Computed values

At the GGA-PBEsol level, the (0 1 0) surface of monoclinic La5ThAlGe5 [P21/m] shows a work function φ of 2.9 eV.